Simulation summary

## TlFe3(SO4)2(OH)6 (R-3m, #166)
r²SCAN+U shifted to the HSE06 gap results
ordinary index no at 589 nm (E ⊥ c): 1.92
refractive index nc at 589 nm: 1.89

## AgScTe2 (silver scandium telluride) (R-3m, #166)
r²SCAN+rVV10 shifted to the HSE06 gap results
ordinary index no at 589 nm (E ⊥ c): 4.49
refractive index nc at 589 nm: 4.04

## LaAgTe2 (lanthanum silver telluride) (P21/c, #14)
r²SCAN+rVV10 shifted to the HSE06 gap results
index of refraction at 589 nm for light polarized 13° from the c-axis: 3.51
refractive index at 589 nm for light polarized at 38° to a: 3.61
real part of the refractive index for E ∥ b at 589 nm: 4.04

## PtC4N2H16Cl6 (Immm)
r²SCAN+rVV10 shifted to the HSE06 gap results
index of refraction along a at a wavelength of 589 nm: 1.76
real part of the refractive index for E ∥ b at 589 nm: 1.74
refractive index nc at 589 nm: 1.74

## Na2SbF5 (P212121, #19)
r²SCAN shifted to the HSE06 gap results
index of refraction along a at a wavelength of 589 nm: 1.54
real part of the refractive index for E ∥ b at 589 nm: 1.49
refractive index nc at 589 nm: 1.55
measured: refractive index 1.435 (at 589 nm, least principal value), refractive index 1.476 (at 589 nm, greatest principal value)

## KPbRhO4 (potassium lead rhodium oxide) (Imma, #74)
r²SCAN shifted to the HSE06 gap results
index of refraction along a at a wavelength of 589 nm: 3.42
real part of the refractive index for E ∥ b at 589 nm: 3.36
refractive index nc at 589 nm: 4.07

## Sm2O2Se (P-3m1, #164)
r²SCAN shifted to the HSE06 gap results
ordinary index no at 589 nm (E ⊥ c): 2.32
refractive index nc at 589 nm: 2.36

## BaGa2I8 (barium gallium iodide) (C2/m, #12)
r²SCAN+rVV10 shifted to the HSE06 gap results
real part of the refractive index for E ∥ b at 589 nm: 2.12
index of refraction at 589 nm for light polarized 39° from the c-axis: 2.14
refractive index at 589 nm for light polarized at 21° to a: 2.19